- intermetallic In3Lu4Ga (P4/mmm, #123): PET-OMAD-S (machine-learned potential) shear modulus (Hill average) 31.29 GPa, Young's modulus (Hill average) 81.19 GPa, elastic constant C11 97.72 GPa, elastic constant C12 38.01 GPa, elastic constant C13 59.58 GPa, elastic constant C33 95.17 GPa
- silver palladium indium antimonide (Ag3Pd3InSb) (Imm2, #44), +2.4% biaxial strain in the (010) plane, other dimensions held: PBEsol density of states within about 0.2 eV of the Fermi level 0.392 states/eV per atom, energy relative to the unstrained cell 16.12 meV/atom, mean in-plane stress, positive in tension 5.855 GPa